{"compound": "non-polar orthorhombic (Pbcn) Hf0.5Zr0.5O2 with Se on 6.25% of the anion sites", "system": "zero pressure, one Hf₁₆Zr₁₆O₆₀Se₄ SQS", "method": "DFT-PBEsol", "remark": "not checked against measurements", "min(a_pc, b_pc, c_pc) [Å]": 5.048, "intermediate pseudocubic lattice parameter [Å]": 5.266, "largest pseudocubic lattice parameter [Å]": 5.718}
{"compound": "a Ga dangling bond (backed by two Sb and one O) near the interface of Al2O3 on Ga-terminated GaSb(001)", "system": "0.2 Å into the GaSb from interface 1, the upper cation-terminated (001) face of GaSb against Al2O3, total charge 0, reaction: Ga• + H2O → Ga-OH + H", "method": "RPBE", "remark": "one path at one site in one model; the released atom ends up bonded, not free; the reactants have a lower arrangement; not checked against measurements", "ΔE_IS vs. DB⁰ + H₂O(g) [eV]": 0.97}
{"compound": "aminated monoclinic HfO₂(001) covered with bridging NH₂ (3.8 per nm²) and bridging OH (3.8 per nm²)", "system": "band of the bend of OH bonded to two Hf (the lower in wavenumber of 2 such; 3 modes per cell) at the reacting site before the step N-H* + MoO2Cl2 → N-MoO2Cl* + HCl, 1.1 nm² per periodic cell", "method": "DFT-PBEsol", "remark": "not checked against measurements", "I_IR per cell (E ⊥ surface) [km/mol]": 37}
{"compound": "bare (-111) surface of monoclinic ZrO₂", "system": "Co atom (in C12H10Co2O6; bonded to 6 C and Co) of reacted dicobalt hexacarbonyl tert-butylacetylene (rearranged), surface coverage 0.75 nm⁻²", "method": "r2SCAN ΔSCF on r2SCAN+rVV10 geometries", "remark": "its lab check passed, but had no case like this; its calibration, in a metal, may not carry over; other products may be lower; less sure for a transition metal in a compound", "Co 2p3/2 binding energy (referenced to the vacuum level of the adsorbate-free surface, calibrated to one measured line) [eV]": 786.44}
{"compound": "C on O's site with added H near the interface of amorphous Al2O3 on bixbyite In2O3(001)", "system": "6.2 Å into the bixbyite In2O3 from interface 1", "method": "HISS", "remark": "one site in one model; a metastable level in HSE06; includes a wider rearrangement of the stack; an unsure charge correction; the same calculation in HSE06 missed its lab check", "E(+4/+3) − E_V in bixbyite In₂O₃ [eV]": 1.53}
{"compound": "3C-SiC", "system": "copper at the silicon position, 3C polytype, charge 0, spin 3/2, about Td symmetry, nucleus: Si with 4 C at 1.88 to 1.89 Å, 5.34 Å from the atom with the most spin, mean of 12 alike", "method": "PBEsol on HSE06 geometries", "remark": "the isotropic part lacks core polarization", "²⁹Si isotropic hyperfine coupling constant [MHz]": 0.52, "b(²⁹Si) (A∥ = a + 2b) [MHz]": -0.06}
{"compound": "Σ17 (530)[001] symmetric tilt boundary in bcc molybdenum containing manganese impurities", "system": "on Mo sites, solute coverage 3.46 atoms/nm²", "method": "DFT-r2SCAN", "minimum Mn-Mo internuclear distance [Å]": 2.41, "Q_Bader of solute Mn [e]": -0.03, "dilation normal to the GB plane relative to the clean GB [Å]": -0.12}
{"compound": "Al substituting for Mo at the coincidence interface of tetragonal MoSi2(110) with Si-terminated 3C-SiC(111)", "system": "substituting on the most open Mo site, one solute atom per 0.71 nm², matched at 4:9 surface cells, rotated by 0.1°, SiC strained by -2% and -2.3%", "method": "DFT-r2SCAN", "remark": "not checked against measurements; an idealized interface, with no sites tried inside the SiC", "segregation energy relative to a substitutional site in bulk MoSi₂ (negative = favorable segregation) [eV]": -2.31}
{"compound": "a-In-Ga-O (cation ratio In:Ga = 1:1)", "system": "O atom (of a hydroxyl; neighbours Ga at 1.92 Å (which has 4 O), Ga at 1.98 Å (4 O); H at 0.977 Å; 0.98 Å from the defect) at interstitial H (charge +1; as a hydroxyl; nearest metals Ga at 2.4 Å, Ga at 2.5 Å, Ga at 2.5 Å, Ga at 2.6 Å and In at 3.2 Å)", "method": "r2SCAN ΔSCF", "remark": "a learned potential made the glass; without the cell's charged background, about 0.2 eV higher per unit of positive charge", "XPS chemical shift ΔE_b of the O 1s level relative to its mean in the defect-free film [eV]": 1.85}
{"compound": "InSb (110) surface, otherwise clean", "system": "reaction AsH2C(CH3)3(g) + CH3* → AsHC(CH3)3* + CH4(g) (exchange with a surface group; the molecule's H atom bonds to the surface group's C atom, and the rest of the molecule stays on the surface) at a surface In atom, H adsorbed on a neighbouring Sb atom, 1.80 nm² slab cell", "method": "r2SCAN+rVV10", "remark": "not checked against measurements", "activation barrier from the adsorbed state [eV]": 1.10, "E_TS relative to separated reactants [eV]": 0.17, "E_b,rev referenced to the adsorbed products [eV]": 1.40}
{"compound": "amorphous InGaZnO₄ cooled from the melt at 3 K/ps", "system": "Ga atom (with a share of the trapped electrons; neighbours O at 1.89, 1.95 and 1.95 Å; nearest metal In at 2.66 Å; 1.56 Å from the defect) at an O vacancy holding one H (charge -1; as H on metal; the missing O was bonded to 1 In, 1 Ga and 1 Zn; nearest metals Ga at 1.6 Å, In at 1.9 Å, Zn at 1.9 Å, Ga at 3.2 Å and In at 3.5 Å)", "method": "HSE06 ΔSCF on r2SCAN geometries", "remark": "not checked against measurements; a learned potential made the glass; metals trap two of the electrons, and in HSE06 such forms are almost never as stable as charge +1; includes a lasting rearrangement of the glass; without the cell's charged background, about 0.2 eV higher per unit of positive charge", "XPS chemical shift ΔE_b of the Ga 2p level relative to its mean in the defect-free film [eV]": -0.16}
{"compound": "α-Al₂O₃", "space_group": "R-3c", "system": "complex formed by calcium at the aluminum position and silicon at the aluminum position, charge -1, spin 1/2, about C1 symmetry, nucleus: Si with 3 O at 1.67 to 1.75 Å, part of the defect and with the most spin", "method": "DFT-HSE06", "remark": "this charge is never the stable one; the isotropic part lacks core polarization", "²⁹Si isotropic hyperfine coupling constant [MHz]": -2496, "b(²⁹Si) (A∥ = a + 2b) [MHz]": -47.7}
{"compound": "GaAs(110) surface, no adsorbates or surface termination groups", "system": "reaction Ti(NMe2)4 → Ti(NMe2)3* + NMe2* (dissociative adsorption), in-plane supercell area 1.35 nm²", "method": "rev-vdW-DF2//r2SCAN+rVV10", "remark": "not checked against measurements", "energy of adsorption before reaction, with negative values for bound states [eV]": -1.06, "reaction energy from separated reactants to product [eV]": -0.88}
{"compound": "an intermediate of the gas-phase ligand exchange Al(C2H5)2F + Zn(C2H5)2 → Al(C2H5)3 + Zn(C2H5)F", "system": "singlet, with both the old and the new bonds, off the path", "method": "PW6B95-D3(BJ)//ωB97X-D3(BJ)", "remark": "not checked against measurements", "enthalpy at 298 K with respect to the infinitely separated reactants [kJ mol⁻¹]": -69.8}
{"compound": "gas-phase ion-pair formation e⁻ + Ga(OH)(Me-amd)2 → Ga(OH)(Me-amd)⁺ + Me-amd⁻ + e⁻", "system": "Me-amd: N,N'-dimethylacetamidinato", "method": "B2GP-PLYP-D3(BJ)//ωB97X-D3(BJ)", "remark": "not checked against measurements", "0 K thermochemical threshold energy [eV]": 7.81}
{"compound": "first transition state in the aqueous oxidation of the Si-Si bond of Si(OH)3-SiH2PH2 (a cluster model of phosphorus-doped silicon) by peracetic acid", "system": "3 further explicit waters, etchant at 1 mol/L, multistep oxidation; at this point: Si-O forms and H transfer", "method": "B3LYP-D4/C-PCM", "length of the Si–Si bond to the leaving group [Å]": 2.338, "magnitude of the imaginary wavenumber [cm⁻¹]": 49, "incipient Si–O bond length [Å]": 2.135, "entering group–reaction centre–leaving group angle [°]": 82}